Calculated properties

interstitial C at the Σ11 (113)[1-10] symmetric tilt grain boundary in fluorite CoSi2, 1.07 solute atoms per nm² by PBEsol + Landauer transport (remark: the same calculation in r2SCAN missed its lab check on pure metals' clean boundaries; may not be converged) => Δγ_GB (specific resistance change from the clean GB) 0.16 fΩ m², RA product 2.03 fΩ m², mean electron reflection probability 62.2 %, Landauer G/A 0.3063 ×10¹⁵ S/m²
W on Mo's site beside O on S's site in free-standing monolayer 2H-MoS2 by dielectric-dependent range-separated hybrid r²SCAN => equilibrium charge state at midgap 0.00 e, q of the only stable charge state 0.00 e
bare amorphous InGaZnO4 substrate, surface Zn atom (bonded to 3 O, and to F of the adsorbate; 1.6 Å below the adsorbate-free surface's top heavy atom) beside intact adsorbed BF3, coverage 0.86 per nm² by r²SCAN ΔSCF on r²SCAN+rVV10 geometries (remark: its lab check passed, but had no case like this; one small patch, and a learned potential made the glass) => Zn 2p3/2 BE shift from the substrate signal 0.51 eV, initial-state Zn 2p3/2 chemical shift referenced to the substrate signal 0.11 eV, relaxation contribution to the Zn 2p3/2 chemical shift with respect to the substrate peak 0.40 eV
Si DB (back bonds: 2 Si, 1 O) + Cl near the HfO2/Si(001) interface, 0.6 Å into the Si from interface 2, the lower (001) face of Si against HfO2 by HISS (remark: one site in one model; shallow levels aren't counted; a lower structure may be missing) => stable charge q for E_V ≤ E_F ≤ E_C of Si 0.00 e